DFT results

At the LDA on r2SCAN+rVV10 geometries level, an unsupported (101) nanosheet comprising 8 cationic layers of orthorhombic Pca21-HfO$_{2}$ (polar axis: c, cell area: 36 Å², positive face: N replaces O, negative face: H⁺ added, 1 of each per cell) (remark: not checked against measurements; the bare film is only metastable) shows an energy of reaction of NH$_{3}$ with the clean slab to give surface charges and H$_{2}$O, per charge pair (negative if downhill) of -0.036 eV.

According to LDA on r2SCAN+rVV10 geometries, a slab model of the antipolar orthorhombic Pbca Hf$_{0.5}$Zr$_{0.5}$O$_{2}$ (100) surface (free-standing, 6 cation layers) (Miller indices for a 10.0 × 5.2 × 5.1 Å cell, alternating Hf and Zr planes, 1 × (3 O → 2 N) per face per 27 Å² cell) (remark: not checked against measurements; the bare film is only metastable) has a ΔE$_{rxn}$ for the bare film reacting with NH$_{3}$ to release H$_{2}$O, per 3 O exchanged for 2 N (negative = exothermic) of 4.991 eV.